Computed values

gaseous Co(CO)2(NO)(CNMe)⁺, doublet, cation of: dicarbonyl(methyl isocyanide)(nitrosyl)cobalt
functional: ωB97X-D3(BJ)
maximum C-Co-N angle: 137 deg